DFT results

Calculations on rhombohedral MgMnIn4S8 (R3m) with DFT-r2SCAN yield a single-axis rms displacement u_rms (Mg, 298 K) of 0.107 Å, a single-axis rms displacement u_rms (Mn, 298 K) of 0.121 Å, a single-axis rms displacement u_rms (In, 298 K) of 0.107 Å and a single-axis rms displacement u_rms (S, 298 K) of 0.101 Å.
With r2SCAN+U, we obtain for trigonal Ga4Cr2O9 (P-3c1) a single-axis rms displacement u_rms (Ga, 298 K) of 0.058 Å, a single-axis rms displacement u_rms (Cr, 298 K) of 0.053 Å and a single-axis rms displacement u_rms (O, 298 K) of 0.064 Å.
Calculations on tetragonal FeAl2B2 (P4/mbm) with DFT-r2SCAN yield a single-axis rms displacement u_rms (Fe, 298 K) of 0.058 Å, a single-axis rms displacement u_rms (Al, 298 K) of 0.063 Å and a single-axis rms displacement u_rms (B, 298 K) of 0.064 Å.
Calculations on tetragonal NaZnAs (P4/nmm) with DFT-r2SCAN yield a single-axis rms displacement u_rms (Na, 298 K) of 0.138 Å, a single-axis rms displacement u_rms (Zn, 298 K) of 0.112 Å and a single-axis rms displacement u_rms (As, 298 K) of 0.099 Å.
With r2SCAN+rVV10, we obtain for monoclinic Sr2Ca3Sb4 (P21/c) a single-axis rms displacement u_rms (Sr, 298 K) of 0.117 Å, a single-axis rms displacement u_rms (Ca, 298 K) of 0.110 Å and a single-axis rms displacement u_rms (Sb, 298 K) of 0.106 Å.
With r2SCAN+rVV10, we obtain for orthorhombic barium bromide iodide (Pnma) a single-axis rms displacement u_rms (Ba, 298 K) of 0.123 Å, a single-axis rms displacement u_rms (I, 298 K) of 0.131 Å and a single-axis rms displacement u_rms (Br, 298 K) of 0.126 Å.
Calculations on orthorhombic LiMnFeO4 (Imma) with r2SCAN+U yield a single-axis rms displacement u_rms (Li, 298 K) of 0.103 Å, a single-axis rms displacement u_rms (Mn, 298 K) of 0.058 Å, a single-axis rms displacement u_rms (Fe, 298 K) of 0.070 Å and a single-axis rms displacement u_rms (O, 298 K) of 0.070 Å.
Calculations on tetragonal Mg4VO5 (I4/m) with r2SCAN+U yield a single-axis rms displacement u_rms (Mg, 298 K) of 0.064 Å, a single-axis rms displacement u_rms (V, 298 K) of 0.053 Å and a single-axis rms displacement u_rms (O, 298 K) of 0.063 Å.
Calculations on antifluorite sodium monoxide with DFT-r2SCAN yield a single-axis rms displacement u_rms (Na, 298 K) of 0.111 Å and a single-axis rms displacement u_rms (O, 298 K) of 0.096 Å.
With DFT-r2SCAN, we obtain for tetragonal CuAlGeSe4 (I-4) a single-axis rms displacement u_rms (Cu, 298 K) of 0.127 Å, a single-axis rms displacement u_rms (Al, 298 K) of 0.102 Å, a single-axis rms displacement u_rms (Ge, 298 K) of 0.094 Å and a single-axis rms displacement u_rms (Se, 298 K) of 0.101 Å.
With DFT-r2SCAN, we obtain for cubic Ba2RuH6 (Fm-3m) a single-axis rms displacement u_rms (Ba, 298 K) of 0.101 Å, a single-axis rms displacement u_rms (Ru, 298 K) of 0.086 Å and a single-axis rms displacement u_rms (H, 298 K) of 0.164 Å.
With r2SCAN+U, we obtain for tetragonal Ba2CoSi2O7 a single-axis rms displacement u_rms (Ba, 298 K) of 0.087 Å, a single-axis rms displacement u_rms (Co, 298 K) of 0.082 Å, a single-axis rms displacement u_rms (Si, 298 K) of 0.073 Å and a single-axis rms displacement u_rms (O, 298 K) of 0.097 Å.
Calculations on orthorhombic La2HfO5 (Pnma) with DFT-r2SCAN yield a single-axis rms displacement u_rms (La, 298 K) of 0.070 Å, a single-axis rms displacement u_rms (Hf, 298 K) of 0.061 Å and a single-axis rms displacement u_rms (O, 298 K) of 0.089 Å.
With r2SCAN+U, we obtain for orthorhombic LuFeO3 (Pnma) a single-axis rms displacement u_rms (Lu, 298 K) of 0.068 Å, a single-axis rms displacement u_rms (Fe, 298 K) of 0.063 Å and a single-axis rms displacement u_rms (O, 298 K) of 0.076 Å.
With r2SCAN+rVV10, we obtain for monoclinic Ba2CaGa2P4 (C2/m) a single-axis rms displacement u_rms (Ba, 298 K) of 0.104 Å, a single-axis rms displacement u_rms (Ca, 298 K) of 0.097 Å, a single-axis rms displacement u_rms (Ga, 298 K) of 0.094 Å and a single-axis rms displacement u_rms (P, 298 K) of 0.092 Å.
With DFT-r2SCAN, we obtain for orthorhombic CuScZrSe4 (Imma) a single-axis rms displacement u_rms (Cu, 298 K) of 0.112 Å, a single-axis rms displacement u_rms (Sc, 298 K) of 0.097 Å, a single-axis rms displacement u_rms (Zr, 298 K) of 0.097 Å and a single-axis rms displacement u_rms (Se, 298 K) of 0.092 Å.